Calculated properties

When gaseous MoOBr4 (name: tetrabromooxomolybdenum) is calculated with G0W0@ωB97X-D3(BJ)//ωB97X-D3(BJ) (remark: not checked against measurements), the binding energy of occupied level 1 (counted from the highest, with levels of like energy grouped) is 9.8 eV, the binding energy of occupied level 2 (counted from the highest, with levels of like energy grouped) is 10.6 eV, the binding energy of occupied level 3 (counted from the highest, with levels of like energy grouped) is 11.1 eV, the binding energy of occupied level 4 (counted from the highest, with levels of like energy grouped) is 11.8 eV, the binding energy of occupied level 5 (counted from the highest, with levels of like energy grouped) is 12.4 eV and the binding energy of occupied level 6 (counted from the highest, with levels of like energy grouped) is 13.2 eV.
We ran r2SCAN with semicore states on an O atom (bonded to 2 Ga and 1 Zn at 1.84 to 2.09 Å) in amorphous Ga-Zn oxide (Ga:Zn = 2:1) (defect-free, quenched sample 4) (remark: such values missed their lab check; a learned potential made the glass) and found that its quadrupole coupling C_Q of ¹⁷O is 5.75 MHz.